* pair of B and Sc atoms, each substituting for Al, at the 180° domain wall on the (10-10) plane of wurtzite AlN, {10-10} inversion domain boundary, IDB* structure, charge state q = 0, defect at (0.333, 0.667, 0) and (-0.333, 0.333, -0.5) in fractions of the nonpolar parent cell, defect coverage one per 93 Å²: r2SCAN+rVV10 min. B bond length (most stable DW site) 1.58 Å, B Bader charge at the energetically favored wall site 2.20 e, min. Sc bond length (most stable DW site) 2.03 Å, Sc Bader charge at the energetically favored wall site 1.89 e, distance from B to its nearest bonded neighbor in the preferred domain 1.59 Å, QB(B), lower-energy domain 2.18 e